r²SCAN ΔSCF on r²SCAN+rVV10 geometries gives an F atom (in a molecule with no bond to the surface; bonded to Cl) of intact adsorbed ClF3 on Si(100)-(2×1), with one OH and one H on each dimer, and every OH on the same side of the row (coverage 0.85 per nm²) (remark: the surface is metastable, as it has a lower form; at best metastable, as a reacted form is lower; less sure, as electrons probably drifted into a level that the hole pulls down; a charge-transfer final state, so the main line may lie higher) a F 1s BE (vs. E_vac of the adsorbate-free surface, one-point calibration to experiment) of 689.09 eV.